Computed values

According to HISS, N_O defect near the interface between amorphous Al2O3 and the amorphous In3GaZn2O8 beneath it (in the amorphous In3GaZn2O8, 2.4 Å away from interface 1) (remark: one site in one model; shallow levels aren't counted; includes a wider rearrangement of the stack; a more oxidized form may be more stable; its depth differs with its charge) has a stable charge state at the a-In3GaZn2O8 VBM of 5 e and a q at E_F = E_CBM of amorphous In3GaZn2O8 of -1 e.
According to TASK, In_Hf defect near the interface between amorphous HfO2 and the amorphous In3GaZn2O8 beneath it (at a depth of 0.0 Å in amorphous In3GaZn2O8 from interface 1, 6-fold coordinated by O) (remark: one site in one model; shallow levels aren't counted) has a stable charge state at the a-In3GaZn2O8 VBM of 1 e and a q at E_F = E_CBM of amorphous In3GaZn2O8 of -1 e.